DFT (r2SCAN) predicts that a neutral Co-on-Pd antisite defect (Co_Pd) in Co3PdNi2 (P-6m2) (cell size N_atoms = 54) has a mean radial displacement of the defect's first coordination shell (positive outward) of -0.036 angstrom and a maximum displacement of a host atom from its unrelaxed position of 0.040 angstrom.
DFT (r2SCAN) predicts that a neutral Sr-site vacancy (V_Sr) (next to 12 Rh and 4 Sr) in ordered Sr0.75Ca0.25Rh2 (Cm) (cell size N_atoms = 36) has a mean radial displacement of the defect's first coordination shell (positive outward) of -0.031 angstrom and a maximum displacement of a host atom from its unrelaxed position of 0.518 angstrom.